With MACE-MPA-0 (machine-learned potential), we obtain for a Lu substitutional on Y (Lu_Y) (next to 1 C, 2 P and 3 S) in Y₈CP₃S₄ (space group R3̄m) (1-in-16 replacement) a substitution energy of 0.13 eV. With DFT (PBEsol), we obtain for a Nb substitutional on Ta (Nb_Ta) in Ba₃CaTa₂O₉ (barium calcium tantalate) (space group P3̄m1) (1-in-6 replacement) a substitution energy of 0.65 eV. Calculations on Cu substituting for Au (site 4 of 4) in Ca3Au8Si3 (space group P-1) (1 in 16) with HSE06 hybrid DFT (remark: doubtful: it includes the strain energy of another functional's geometry) yield a substitution energy of 0.17 eV. Calculations on As substituting for Te in CaGeTe2 (space group R-3m) (1 in 14) with DFT-LDA (remark: doubtful: it includes the strain energy of another functional's geometry) yield a substitution energy of 1.27 eV.